Computed values

SiO2 (amorphous, Si-CH3 coverage 4.1 nm⁻²), C atom (in a molecule with no bond to the surface; bonded to 3 H and N; one of 8 alike) of intact adsorbed Sn(NMe2)4, coverage 0.69 per nm² / PBEsol ΔSCF on r2SCAN+rVV10 geometries (remark: not checked against measurements; one small patch, and a learned potential made the glass) / C 1s CLS w.r.t. C coordinated to 3 H and 1 N in a free Sn(NMe2)4 molecule: -0.60 eV